Simulation summary

ScIn3C3 in #194 / PET-OMat-S (machine-learned potential) / shear modulus (Hill average) 62.03 GPa / Young's modulus (Hill average) 155.8 GPa / elastic constant C11 225.4 GPa / elastic constant C12 98.89 GPa / elastic constant C13 46.97 GPa / elastic constant C33 155.0 GPa
W2MoO9 in Cmmm, +1.5% shear strain between [001] and [010] / HSE06@PBE / theoretical smallest direct gap 2.604 eV
ScPb2SbO6 in #44, -1.6% biaxial strain in the (100) plane / PET-MAD-S 1.6 (machine-learned potential) / energy relative to the unstrained cell 5.326 meV/atom / mean in-plane stress, positive in tension -4.064 GPa
Cs4BiTaF12 in #164 / SevenNet-0+D3(BJ) (machine-learned potential) (remark: without LO-TO splitting) / highest zone-center phonon 653 cm-1
Ta2NbSi6 in #21, -1% biaxial strain in the (001) plane / GGA-PBEsol / volume 14.1 Å³/atom
AgCuAl in P3m1 / MACE-MPA-0 (machine-learned potential) / volume 15.2 Å³/atom
Ge3Hf3N8 in P-6 / GGA-PBEsol / hole mass (harmonic mean over directions) 1.216 m_e
Ir6TiSi2 in #174, at 9 GPa / GGA-PBE / density of states within about 0.2 eV of the Fermi level 0.817 states/eV per atom